First-principles data

1. amorphous indium zinc oxide with an atomic In:Zn ratio of 1:5, O atom (bonded to 2 In and 2 Zn at 2.07 to 2.40 Å), quenched sample no. 5, free of defects: r²SCAN with semicore states (remark: such values missed their lab check; a learned potential made the glass) ¹⁷O C_Q 4.23 MHz
2. amorphous In-Ga-Zn oxide (In:Ga:Zn = 2:3:1), O atom (bonded to 2 In and 1 Ga at 1.83 to 2.13 Å), defect-free, quenched sample 6: r²SCAN with semicore states (remark: such values missed their lab check; a learned potential made the glass) ¹⁷O C_Q 4.99 MHz
3. amorphous gallium zinc oxide with an atomic Ga:Zn ratio of 5:1, O atom (bonded to 2 Ga and 1 Zn; 3.76 Å from the defect) at an O vacancy holding one H (charge +1; as H on metal; the missing O was bonded to 2 Ga and 1 Zn; nearest metals Ga at 1.6 Å, Zn at 2.3 Å, Ga at 2.8 Å, Ga at 2.8 Å and Ga at 3.2 Å): LAK on r²SCAN geometries (remark: such values missed their lab check; a learned potential made the glass) ¹⁷O C_Q 4.42 MHz
4. amorphous In-Ga-Zn oxide (In:Ga:Zn = 10:1:1), O atom (bonded to 3 In at 2.02 to 2.18 Å), defect-free, quenched sample 5: r²SCAN with semicore states (remark: such values missed their lab check; a learned potential made the glass) ¹⁷O C_Q 2.32 MHz
5. amorphous indium gallium oxide with an atomic In:Ga ratio of 1:5, O atom (bonded to 3 Ga; 2.92 Å from the defect) at interstitial H (charge +1; as a hydroxyl; nearest metals Ga at 2.5 Å, Ga at 2.6 Å, In at 2.8 Å, Ga at 2.8 Å and Ga at 2.8 Å): HSE06 on r²SCAN geometries (remark: such values missed their lab check; a learned potential made the glass; includes a lasting rearrangement of the glass) ¹⁷O C_Q 5.75 MHz
6. amorphous In-Ga-Zn oxide (In:Ga:Zn = 3:1:2), O atom (bonded to 3 In and 1 Zn; 3.84 Å from the defect) at interstitial H (charge +1; as a hydroxyl; nearest metals Zn at 2.5 Å, In at 2.5 Å, In at 2.8 Å, In at 2.9 Å and Ga at 2.9 Å): r2SCAN (remark: such values missed their lab check; a learned potential made the glass) ¹⁷O C_Q 4.69 MHz, quadrupole asymmetry parameter η 0.51
7. amorphous indium gallium oxide with an atomic In:Ga ratio of 2:1, O atom (bonded to 3 In and 1 Ga; 3.97 Å from the defect) at an O vacancy (charge +2; the missing O was bonded to 4 In; nearest metals In at 2.2 Å, In at 2.4 Å, In at 2.6 Å, In at 2.7 Å and In at 3.5 Å): r2SCAN (remark: such values missed their lab check; a learned potential made the glass) ¹⁷O C_Q -1.20 MHz, quadrupole asymmetry parameter η 0.42
8. amorphous indium gallium oxide with an atomic In:Ga ratio of 1:2, O atom (bonded to 3 Ga; 3.75 Å from the defect) at interstitial H (charge -1; as H on metal; nearest metals Ga at 1.8 Å, In at 2.0 Å, In at 2.1 Å, Ga at 3.0 Å and Ga at 3.6 Å): HSE06 on r²SCAN geometries (remark: such values missed their lab check; a learned potential made the glass; usually not the lowest form at this charge) ¹⁷O C_Q 5.20 MHz